DFT results

[HISS] Mg3Ti4Al (P4/mmm, no. 123), at the lattice parameters of Mg3Sc4Al: density of states within about 0.2 eV of the Fermi level = 0.534 states/eV per atom, spin polarisation near the Fermi level = 5.97 %, largest spin moment on one atom = 1.629 μB
[AM05] CsO2F2 (C2/m, no. 12), at the lattice parameters of RbO2F2 (remark: doubtful: it relaxed to a cell whose proportions differ from the given one's by over 8%): density of states within about 0.2 eV of the Fermi level = 1.008 states/eV per atom
[GGA-PBEsol] BSiGeP (Cc, no. 9) (remark: doubtful): mean electron mass = 0.32 electron masses
[GGA-PBEsol] antifluorite sodium sulphide: mean lattice thermal conductivity at 300 K = 6.131 W/(m K), mean lattice thermal conductivity at 300 K with a single isotope of each element = 6.149 W/(m K)
[HSE] Nb2Co3Rh3 (Fmmm, no. 69): computed band gap = 0.00 eV
[GGA-PBEsol] LiInSn2O6 (R3): volume = 11.7 Å³ per atom
[SG4] Hf2W3VC6 (P3m1, no. 156): density of states within about 0.4 eV of the Fermi level = 0.398 states/eV per atom
[MACE-MPA-0 (machine-learned potential)] TaRhCo (P63/mmc), +1.5% biaxial strain in the (0001) plane: energy relative to the unstrained cell = 10.76 meV/atom, mean in-plane stress, positive in tension = 7.965 GPa
[GGA-PBEsol] PtBiTe (Pmn21, no. 31), at the lattice parameters of PtSbTe (remark: without LO-TO splitting): top optical phonon = 185 cm⁻¹
[HSE06+D3] SiSSe (Ima2, no. 46): lattice constant a = 5.681 Å, lattice constant b = 10.47 Å, lattice constant c = 5.716 Å, density = 2.718 g/cm³, mean distance to the nearest neighbour = 2.177 Å, shortest distance from Se to its first shell of neighbours = 2.268 Å [lab value: SiSSe (phase not stated): density = 2.67 g/cm³ (orthorhombic, shock-synthesised, X-ray density)]
[PET-MAD-S 1.6 (machine-learned potential)] Fr2Na3I5 (C2/m, no. 12): shear modulus (Hill average) = 5.97 GPa, Young's modulus (Hill average) = 15.59 GPa, Poisson's ratio (Hill average) = 0.305, longitudinal speed of sound in a polycrystal = 2.231 km/s, transverse speed of sound in a polycrystal = 1.182 km/s, elastic Debye temperature = 110.9 K
[GGA-PBEsol] TiNi6In (P4/mmm, no. 123): lowest optical phonon at the zone centre (negative if imaginary) = 124.9 cm⁻¹, resistivity from phonons at 300 K (in the basal plane) = 15.87 μΩ cm, resistivity from phonons at 300 K (along c) = 21.48 μΩ cm, electron-phonon coupling constant λ = 0.108, electrons' mean free path at 300 K = 12.89 nm
[r2SCAN+D3(BJ)-ATM] TiPd5Si4 (P4/mmm), on the lattice of TiRu5Si4: computed band gap = 0.00 eV
[DD-RSH-CAM] sodium gallium hydride (NaGaH4) (Cmcm, no. 63): computed smallest direct gap = 8.151 eV
[mBEEF] Ta2MoIr (Fm-3m), on the lattice of Ta2NbIr: density of states within about 0.2 eV of the Fermi level = 0.714 states/eV per atom, mean Fermi velocity = 4.416 10⁵ m/s
[r²SCAN] In4NP3 (R3m, no. 160), +3% (0001) biaxial strain: strain normal to the (0001) plane = -1.733 %